crystal & system & method & remark & result \\
\hline
phosphorus at the coincidence-lattice interface of copper (111) with the oxygen-terminated (0001) face of α-quartz SiO$_2$ & solute at its lowest-energy site, one per 0.66 nm², with SiO$_2$ strained 2.8% and 2.8% to fit a 4:1 surface-cell match at 0° rotation & DFT (r2SCAN) & an idealized interface, with no sites tried inside the SiO2 & solute-to-nearest-O distance for the P solute 1.60 Å; solute-to-nearest-Cu distance for the P solute 2.17 Å; Bader charge of the P solute 1.56 e; volume of the Voronoi polyhedron around the P solute 10.6 Å^3 \\
interfacial P in the Mo(110)/Al$_2$O$_3$(0001) coincidence interface (alpha polymorph of Al$_2$O$_3$, Al-terminated) & solute at its lowest-energy site, one per 0.77 nm², with Al$_2$O$_3$ strained 2.4% and -3.9% to fit a 11:4 surface-cell match at 7.1° rotation & DFT (r2SCAN) & an idealized interface, with no sites tried inside the Al2O3 & solute-to-nearest-O distance for the P solute 1.65 Å; Bader charge of the P solute -0.05 e; volume of the Voronoi polyhedron around the P solute 13.2 Å^3 \\